First-principles data

## In-substituted Si (Fd-3m, dopant site fraction 3.12%, dopant density 1.5×10²¹ cm⁻³), periodic dopants in charge state q = 0, undoped lattice parameters from r2SCAN, w/o SOC
TASK on r2SCAN geometries results
remark: the same calculation in HSE06 missed its lab check; the mass is rough, as the band is strongly mixed
hole optical mass: 0.368 m_0
intraband plasma frequency: 2.41 eV

## SiGe (F-43m) with Al replacing 3.12% of the Si atoms (7.3×10²⁰ cm⁻³), chemically ordered alloy, periodic neutral impurities, r2SCAN lattice of the undoped host, spin-orbit coupling neglected
HSE06 on r2SCAN geometries results
remark: this method missed its lab check
hole optical mass: 0.325 m_0
intraband plasma frequency: 1.76 eV

## SiGe (F-43m) with Ga replacing 3.12% of the Si atoms (7.3×10²⁰ cm⁻³), chemically ordered alloy, periodic neutral impurities, r2SCAN lattice of the undoped host, spin-orbit coupling neglected
TASK on r2SCAN geometries results
remark: the same calculation in HSE06 missed its lab check
hole optical mass: 0.294 m_0
intraband plasma frequency: 1.85 eV

## Si3Ge (P-4m2) with Al on 3.12% of the Ge sites (3.8×10²⁰ cm⁻³), ordered alloy, periodic array of neutral dopants, at the undoped r2SCAN lattice, no spin-orbit coupling
HSE06 on r2SCAN geometries results
remark: this method missed its lab check
hole optical mass: 0.338 m_0
intraband plasma frequency: 1.24 eV